Within rev-vdW-DF2, the reaction Al(EtCp)(CH3)2* → Al(EtCp)(CH3)* + CH3* on Al-terminated RuAl(100) (remark: this method puts whole depositions too far uphill) is found to have a ΔE of reaction with adsorbates at infinite separation of 0.16 eV.
the reaction C2H6* → 2 CH3* on Cu(111) was studied in r2SCAN+rVV10//rev-vdW-DF2 (remark: not checked against measurements), where its ΔE of reaction with adsorbates at infinite separation equals 0.77 eV.
H transfer from adsorbed cyclo[C(CH3)CH2CH2CH2CH] to the Si-terminated PtSi(011) surface (indexed with b < a < c) to form adsorbed cyclo[C(CH3)CH2CH2CHCH] was studied in r2SCAN+rVV10//rev-vdW-DF2 (remark: not checked against measurements), where its ΔE of reaction with adsorbates at infinite separation equals -0.25 eV.
The reaction Ti-O + H2O → Ti-OH + H-O of one molecule with one Ti-O bond in TiO2 (amorphous) (site selected as typical, Ti–O distance 1.77 Å, first shell of 6 O for the attacked Ti and 2 Ti for the leaving O, Ti–O–Ti = 155°) was studied in r2SCAN on r2SCAN+rVV10 geometries (remark: the same calculation in r2SCAN+rVV10 missed its lab check on reaction energies; a learned potential made the glass; other bonds change too; the search is unsure in glasses with a metal; the attacked bond doesn't fully break), where its energy of reaction from the separated gas molecule and glass, negative when energetically favored equals 0.69 eV.